DFT results

[DFT (r2SCAN)] TaSi2 [P6_222], Cl at a vacancy trap on the Si sublattice, Cl next to 5 Ta and 7 Si (remark: not checked against measurements): interstitial Cl–vacancy binding energy without zero-point correction (positive = attractive) = 5.76 eV, ZPE-corrected binding energy of interstitial chlorine to the vacancy (positive for attraction) = 5.76 eV
[HSE06 on r2SCAN geometries] amorphous Ga2O3, O atom (bonded to 3 Ga at 1.82 to 1.96 Å), defect-free, quenched sample 8 (remark: such values missed their lab check; a learned potential made the glass): ¹⁷O C_Q = 5.06 MHz
[r2SCAN-D4//ωB97X-D3(BJ)] the reactant complex of the gas-phase ligand exchange Sb(N(CH3)2)3 + AlCl3 → Sb(N(CH3)2)2Cl + Al(N(CH3)2)Cl2, singlet (remark: not checked against measurements): H(298 K) − ΣH(free reactants, 298 K) = -180.6 kJ mol⁻¹
[rev-vdW-DF2] bare (111)-oriented Rh, band of the in-plane vibration of H bonded to three Rh (one mode per cell) at the reacting site before the step C5H5* + H* → CpH (earlier: CpH dissociates at a bond to H), 1.0 nm² cell (remark: such values missed their lab check in r2SCAN+rVV10): vibrational frequency in the harmonic approximation = 731 1/cm
[optB88-vdW//rev-vdW-DF2] reaction Ru(cod)(CO)3(g) + 9/16 chd(g) → Ru(s) + 0.9062 cod(g) + 15/16 C6H6(g) + 3/2 CO2(g), chd: 1,3-cyclohexadiene, cod: 1,5-cyclooctadiene (remark: this method missed its lab check, putting depositions too far uphill): electronic energy of reaction = -1.14 eV, Gibbs free energy of reaction at 200 °C and 1 bar partial pressure of each gas = -2.23 eV, Gibbs free energy of reaction at 300 °C and 1 bar partial pressure of each gas = -2.45 eV, Gibbs free energy of reaction at 400 °C and 1 bar partial pressure of each gas = -2.67 eV
[HSE06-D3(BJ)//r2SCAN+rVV10] Si(001) 2x1 (rest of the surface covered with H), reaction Ge2H5* + H* → GeH2* + GeH4(g) (elimination from an adsorbed fragment; the group's GeH3 leaves with the other site's H, and its Ge atom bonds to that site) at the two atoms of one dimer (Si-Ge2H5 and Si-H), 2.36 nm² cell (remark: not checked against measurements; other bonds change too): reaction energy to the separated products = 1.73 eV, reaction energy to the bound products, pre-desorption = 1.39 eV, desorption energy of the gas-phase product = 0.34 eV
[rev-vdW-DF2] bare tetragonal SrTiO3(001), TiO2-ended, ordered monolayer of the thiol C10H5F17S (R-SH → RS* + H*, R = 1H,1H,2H,2H-perfluorodecyl, H* on a surface anion), 3.3 molecules per nm², 1 per cell (remark: this kind of calculation missed its lab check; such changes were mostly too negative): work function shift ΔΦ on coating (vacuum-level step, excluding band bending) = 1.19 eV
[hybrid DFT (HSE06)] zinc-blende InP [F-43m], Rh on In's site, in its lowest form at each charge: relaxation volume of the defect with charge +1, electron chemical potential at the VBM = -15.8 Å³, relaxation volume (charge state +1, electron reservoir at the CBM) = -1.6 Å³, min. slope of formation energy vs. (001) biaxial tensile strain across orientational variants of the defect, q = +1, E_F = VBM = 29 meV/%, upper bound over defect orientations of the formation energy change per unit tensile biaxial strain in the (001) plane, charge +1, Fermi level at VBM = 80 meV/%, strain derivative of the defect formation energy for uniaxial stress along [110] (tensile strain positive), charge state +1, E_F at the VBM, minimum over defect orientations = -16 meV/%, max. dE_f/dε over orientations (uniaxial stress ∥ [110], tensile ε > 0, q = +1, E_F = E_VBM) = 45 meV/%
[ωB97M-V/SMD//B3LYP-D4] third transition state in the aqueous cleavage of the Si-Ge bond of SiH2(GeH3)-GeH3 (a cluster model of SiGe) by water, 6 further explicit waters, in pure water, associative path; at this point: 2 H transfers: IAO net charge q(Si) of the central atom = 0.87 e, IAO charge on the leaving Ge = -0.15 e
[DFT (r2SCAN)] Pd2Si [P-62m], B interstitial (B(i)), most stable site, B next to 2 Si and 3 Pd: net Bader charge of boron = -0.55 e, Bader atomic volume of boron = 9.3 Å³
[r2SCAN with HSE06 band edges] ZrSiO4 [I41/amd], interstitial Ni (remark: a lower state may be missing; less sure for a partly filled d or f shell; an unsure finite-size correction; the host's gap may be too narrow): (3+/2+) triple donor level above the valence band = 0.69 eV, (3+/2+) triple donor level below the conduction band = 5.76 eV
[rev-vdW-DF2] the reaction cyclo[CCHCHCHCH]* → cyclo[CCCHCHCH]* + H* on Sc/Si-terminated ScSi(010) (axes c < a < b) (remark: this method missed its lab check): activation energy (E_a) relative to the adsorbed reactant state = 1.21 eV
[BEEF-vdW + harmonic transition-state theory on rescaled rev-vdW-DF2 geometries and vibrations] inward diffusion of H at the Mo/Si-terminated tetragonal MoSi2(110) surface, 1.9 H atoms/nm², from its most stable site on the surface to that up to 2.15 Å deep, no tunneling (remark: not checked against measurements): lg(k/s⁻¹) at 200 °C = -2.6, lg(k/s⁻¹) at 300 °C = 0.1, lg(k/s⁻¹) at 400 °C = 1.9
[PBEsol ΔSCF on r2SCAN+rVV10 geometries] bare β-Si3N4(0001), surface Si atom (bonded to 4 N; 0.6 Å below the adsorbate-free surface's top heavy atom) beside reacted NF3 (split into N (on N) and 3 × F (on Si)), coverage 0.67 per nm² (remark: its lab check passed, but had no case like this; the surface is metastable, as it has a lower form; other products may be lower): Si 2p3/2 BE (vs. E_vac of the adsorbate-free surface, one-point calibration to experiment) = 107.41 eV, XPS chemical shift of Si 2p3/2 from the substrate component = 0.69 eV
[HSE06 on r2SCAN geometries] amorphous In-Zn oxide (In:Zn = 1:2), In atom (bonded to 5 O at 2.08 to 2.20 Å), defect-free, quenched sample 6 (remark: such values missed their lab check, which had only other elements; a learned potential made the glass; the sign means little, as η is near 1): ¹¹⁵In C_Q = 189 MHz
[HSE06 on r2SCAN+rVV10 geometries] layered hexagonal (held flat) GaN with Li on 2.08% of the cation sites and Ti on 4.17% of the cation sites, stress-free, one quasi-random Ga45Ti2LiN48 cell (remark: not checked against measurements): total energy relative to the wurtzite structure = 420.8 meV per formula unit
[rev-vdW-DF2 on r2SCAN+rVV10 geometries] one V atom on free-standing monolayer 1H-MoTe2 with O in place of one Te of the upper face (remark: not checked against measurements; a trap on the path costs more to leave; from below, a trap on the path costs more to leave): permeation barrier through the sheet from the upper side, relative to the adsorption site where the atom lands = 1.25 eV, E_a for penetration of the sheet from below, from the landing site = 0.57 eV
[optB88-vdW//rev-vdW-DF2] CH3CHI on Cl-precovered Ir(111) (7.8 Cl/nm²), 1.03 nm² cell (remark: the same calculation in rev-vdW-DF2 missed its lab check on clean surfaces; the search may have missed a lower arrangement of the layer): formation energy referenced to gas-phase CH4, HI and H2 = 1.60 eV
[DFT (r2SCAN)] amorphous InGaZnO_x (In/Ga/Zn molar ratio 4/1/1), In atom (bonded to 5 O; 2.01 Å from the defect) at an O vacancy with one H 4.0 Å away (charge -1; as H on metal; the missing O was bonded to 4 In; the metals nearest to the vacant site are In at 1.7 Å, In at 1.9 Å, In at 2.0 Å, Zn at 3.7 Å and Ga at 3.8 Å) (remark: such values missed their lab check, which had only other elements; a learned potential made the glass; metals trap two of the electrons, and in HSE06 such forms are almost never as stable as charge +1): ¹¹⁵In C_Q = 167 MHz, EFG asymmetry parameter η = 0.89
[r2SCAN+rVV10] hydroxyl-terminated monoclinic HfO2(-111) with 2.3 terminal and 2.3 bridged OH per nm², band of the Hf-O stretch of OH bonded to Hf (one mode per cell) at the reacting site before the step O-H* + TaCl5 → O-TaCl4* + HCl, 1.3 nm² cell: avg. bond length (stretching bonds) = 2.037 Å, longitudinal Cartesian force constant between the bonded atoms = 12.6 eV/Å²
[HISS] Ge dangling bond with two Ge back bonds and one O back bond near the Ge(001)/GeO2 interface after Cl addition, 0.8 Å into the Ge from interface 1 (remark: one site in one model; the site was built around H, so may be tight; a lower structure may be missing; not checked against measurements): defect passivation energy with chemical potentials set by Cl2 molecules (Fermi energy at Ge midgap, negative if exothermic) = -1.52 eV, passivation energy with HCl, releasing 1/2 H2 (negative if exothermic, Fermi level at Ge midgap) = -0.50 eV
[transition-state theory on RPBE//r2SCAN+rVV10] β2 phase of the otherwise clean InAs(001)-(2×4) surface, reaction PH3(g) + CH3* → PH2* + CH4(g) (exchange with a surface group; the molecule's H atom bonds to the surface group's C atom, and the rest of the molecule stays on the surface) at a surface In atom at the trench's edge, a neighbouring As bears H, 2.96 nm² cell (remark: not checked against measurements): log rate (base 10, s⁻¹ per free site) with the gas at 1 Torr as the initial state, at 400 °C = -6.8, log rate (base 10, s⁻¹ per free site) with the gas at 1 Torr as the initial state, at 550 °C = -5.1, log rate (base 10, s⁻¹ per free site) with the gas at 1 Torr as the initial state, at 700 °C = -4.0
[DFT (r2SCAN)] NiSi2 [Fm-3m], Rh interstitial migration: q_Bader(Rh) at the transition state = -1.21 e, magnetic moment of Rh at the transition state = 0 Bohr magnetons, relaxation volume at the saddle point = 16.6 Å³, closest Rh-Si contact in the saddle-point configuration = 2.23 Å, closest Rh-Ni contact in the saddle-point configuration = 2.45 Å
[B3LYP-D4/C-PCM] first intermediate species in the mechanism by which HF2⁻ splits the Ti–O linkage of Ti(OH)3–OTi(OH)3 (a molecular cluster model of TiO2) in water, 1 further explicit water, etchant at 1 mol/L, a path on which the metal first binds the new group; at this point: with the bond whole and a new group other than water on the metal: length of the Ti–O bond to the leaving group = 1.807 Å, length of the new Ti-F bond = 1.818 Å, angle between the newly formed bond and the leaving-group bond = 112 °
[DFT-PBEsol] Ba-doped polar orthorhombic Hf0.5Zr0.5O2 (Pca2₁) with Ba on 6.25% of cation sites and charge-compensating vacancies on 3.12% of O sites, (001) film at 0% biaxial strain, one quasi-random Hf15Zr15Ba2O62 cell, single domain, axis 1 the long one and 3 along the polarization as counted from fluorite (remark: not checked against measurements): stiffness tensor element c44 = 81 GPa, stiffness tensor element c55 = 74 GPa, stiffness tensor element c66 = 98 GPa
[rev-vdW-DF2] bare Pt(111), ordered monolayer of the carboxylic acid C3H6O2 (R-COOH → RCOO* + ½ H2, R = ethyl), 3.75 molecules per nm², 1 per cell: mean number of adsorbate–substrate bonds = 2 per molecule, mean d(O_mol–Pt_surf) = 2.12 Å
[DFT (r2SCAN)] amorphous indium-zinc oxide (5:1 In:Zn), O atom (bonded to 3 In and 1 Zn; to 4 In without the defect; 2.57 Å from the defect) at interstitial H (charge -1; as H on metal; nearest metals In at 1.8 Å, In at 2.3 Å, In at 2.5 Å, In at 3.1 Å and In at 3.1 Å) (remark: such values missed their lab check; a learned potential made the glass; usually not the lowest form at this charge; includes a lasting rearrangement of the glass; the sign means little, as η is near 1): ¹⁷O C_Q = 3.35 MHz, EFG asymmetry parameter η = 0.97
[transition-state theory with Eckart tunneling on ωB97M-V//ωB97X-D3(BJ)] gas-phase reaction Ir(hfac)(CO)2 + HI → IrH(hfac)I(CO)2, hfac: hexafluoroacetylacetonate (remark: this method missed its lab check on rates; may be far slower at low pressure): log10 of the ratio of reaction rate to collision rate at 100 °C in the high-pressure limit = -9.0, log10 of the ratio of reaction rate to collision rate at 200 °C in the high-pressure limit = -8.0, log10 of the ratio of reaction rate to collision rate at 300 °C in the high-pressure limit = -7.4, log10 of the ratio of reaction rate to collision rate at 400 °C in the high-pressure limit = -6.9
[HSE06 ΔSCF] amorphous Al2O3 capped with amorphous HfO2, Al atom (bonded to 5 O at 1.71 to 2.08 Å; 3.2 Å from the defect's centre; 0.8 Å into the amorphous Al2O3 from the interface) at an O vacancy (charge +2; 0.1 Å into the amorphous Al2O3 from the interface) in a stack (remark: atoms' shifts narrowly missed their lab check; one small model of the interface; includes a wider rearrangement of the stack; atoms move off their sites; a lower structure may be missing; the frozen core made Al's shifts 12% off in test molecules): Al 2p CLS vs. mean BE inside defect-free a-Al2O3 = -0.15 eV
[r2SCAN+rVV10] α-cristobalite SiO2(101) with 4.9 single silanols per nm², band of the bend of OH bonded to Hf and Si (mixed with the Si-O stretch of OH bonded to Si; bend of OH bonded to Si; 2 modes per cell) at the reacting site before the step Hf-O-H* + Ti(OMe)4 → Hf-O-Ti(OMe)3* + MeOH (earlier: HfCl4 binds at O-H and loses Cl as HCl, then H2O replaces the grafted group's Cl with OH, releasing HCl (three times)), 1.6 nm² cell (remark: not checked against measurements): IR intensity per cell with the field normal to the surface = 16 km/mol
[r2SCAN+rVV10] clean (110) facet of GaAs, etch step PF3(g) → F (on 1 Ga) + PF2 (on 1 As) (PF3 breaking its P-F bond), 1.35 nm² cell: scissile F–P bond length in the transition structure = 2.47 Å
[non-spin-polarized r2SCAN+rVV10//rev-vdW-DF2] SiClF* decomposition to SiCl* + F* on NiSi(010) (remark: the same calculation in rev-vdW-DF2 missed its lab check; these minima needn't be the lowest): forward energy barrier measured from the nearest reactant-side minimum along the reaction path = 0.053 eV, intrinsic reverse barrier from the local minimum adjoining the transition state on the product side = 0.838 eV